1. Zr2F7 in P21/m: GGA-PBE formation enthalpy -3.55 eV per atom
2. LaEu2F7 in Imm2: r²SCAN formation enthalpy -4.22 eV per atom
3. vacancy-ordered double perovskite Rb2TiBr6: r²SCAN+rVV10 formation enthalpy -1.71 eV per atom [experiment: formation enthalpy = -1517 kJ/mol]
4. Lu3O4I in R-3m: r²SCAN formation enthalpy -3.37 eV per atom
5. LiNi3AlO5 in C2/m: r²SCAN+U formation enthalpy -1.93 eV per atom
6. CaY2Ir in Pnma: r²SCAN formation enthalpy -0.48 eV per atom
7. Ti2NiAl7 in I4/mmm: r²SCAN formation enthalpy -0.49 eV per atom
8. POCl3 in Pnma: r²SCAN+D4 formation enthalpy -1.26 eV per atom [experiment: POCl3 (phase not stated): formation enthalpy = -628.9 kJ/mol, or -1.3035 eV/atom (298 K)]
9. LaRh2Cu2B in Cmm2: r²SCAN formation enthalpy -0.50 eV per atom
10. (HNO3)2(Cl2) in P21/c: r²SCAN+D4 formation enthalpy -0.41 eV per atom
11. Ni3Cm4O9 in C2/m: r²SCAN formation enthalpy -2.46 eV per atom
12. Sr3Sc2O5Cl2 in I4/mmm: r²SCAN formation enthalpy -3.37 eV per atom
13. PdIF in Pca21: rev-vdW-DF2 formation enthalpy -0.71 eV per atom
14. Li3V5O8 in P1: r²SCAN+U formation enthalpy -2.40 eV per atom
15. Pd3Tl in Pm-3m: r²SCAN formation enthalpy -0.21 eV per atom
16. CaNiSi in Pnma, NM calculation: r²SCAN formation enthalpy -0.52 eV per atom